r2SCAN+rVV10 run on bare (111) face of copper, reaction 2 CH3S* → (CH3S)2 at a full inhibitor layer of methanethiol (bound by MeSH → CH3S* + ½ H2; 6.1 per nm²), supercell area of 1.48 nm² finished: S-S separation at the saddle point (bond formed in the reaction) = 2.24 Å, lower bound on the imaginary frequency along the reaction coordinate at the transition state = 180 cm-1